Calculated properties

formula, symmetry, system, method, remark, result, expt.
B12Hg2Sc7, #164, -, DFT-PBEsol, -, bulk elastic modulus 156 GPa, -
SrHfSiO5, C2/c, -, "a learned potential, harmonic, on a structure that the potential relaxed and DFT didn't", -, "lowest zone-center optical phonon frequency (MLIP, imaginary shown as negative) 31 cm^-1; highest Γ-point phonon frequency without LO-TO splitting (machine-learning potential) 980 cm^-1; phonon ω_min over cell-doubling q (ML potential, < 0 if imaginary) 19 cm^-1; largest imaginary phonon frequency from a machine-learning potential (given as negative, 0 if none) -25 cm^-1; highest phonon wavenumber calculated with a machine-learning force field 1014 cm^-1", -
Ge10Hg, #191, -, r2SCAN+rVV10, -, G-modulus 45 GPa; Young modulus 109 GPa, -
Ga5LiS8, #5, -, r2SCAN+rVV10, -, bulk elastic modulus 47 GPa, -
GdCd7Zn8SbTe7Se8, R3m, -, r2SCAN+rVV10, the magnetic order is undecided, "maximum local magnetic moment 7.01 Bohr magnetons; magnetisation μ0M 0.09 T; lowest energy among non-FM spin configurations, referenced to FM 0.0 meV per magnetic atom", -
Lu2O5Ti, #63, -, r2SCANh, -, formation energy from the elements -3.66 eV atom⁻¹, -
GeTe2, #122, -, HSE06 with spin-orbit coupling, -, calculated band gap 0.58 eV, "GeTe2 (phase not stated): optical gap = 0.81 eV (film, annealed at 120 °C, partly crystallised, Tauc plot)"
Mo3O12Tl2Zn2, #198, -, hybrid DFT (HSE06), -, calculated direct gap Eg^dir 5.16 eV; calculated band gap with SOC 4.88 eV, -
Cu3In2, #164, -, DFT (r2SCAN), -, magnetic moment 0.00 μ_B/atom, -
Li23N23Zr12, #157, -, DFT (r2SCAN), -, G-modulus 111 GPa; Young modulus 263 GPa, -
ordered In0.75Ga0.25Sb, #215, (310)-oriented surface, r2SCAN+rVV10, -, surface energy per unit area 0.72 J/m2, -
Ag2CuO4, #88, -, r2SCAN+U+rVV10, -, volume per atom 11.4 Å³/atom, -
LiTa3N4, P-3m1, -, DFT (r2SCAN), -, G-modulus 112 GPa; Young modulus 286 GPa, -
Cs3Cu2LiMgTe4, #12, -, r2SCAN+rVV10, -, volume per atom 31.8 Å³/atom, -
ordered Mg0.75Zn0.25O, #221, (110)-oriented surface, DFT (r2SCAN), -, surface energy per unit area 1.61 J/m2, -
Ga3AlN4, Pmn21, -, DFT (r2SCAN), -, volume per atom 11.1 Å³/atom, -